DFT results

When cubic Ag$_8$BC$_3$ (Pm-3m) is calculated with PBEsol (remark: doubtful: the cell and its end members may not have kept one structure), the E$_{mix}$ (ref. Ag$_2$B and Ag$_2$C, both Fm-3m) is -0.459 meV/atom.
When Ag8B3C (Pm-3m) is calculated with r2SCAN (remark: doubtful: the cell and its end members may not have kept one structure), the E$_{mix}$ (ref. Ag$_2$B and Ag$_2$C, both Fm-3m) is -3.937 meV/atom.
When tetragonal Ag$_4$BC (P4/mmm) is calculated with PET-OMAD-S (machine-learned potential) (remark: doubtful: the cell and its end members may not have kept one structure), the E$_{mix}$ (ref. Ag$_2$B and Ag$_2$C, both Fm-3m) is -10.39 meV/atom.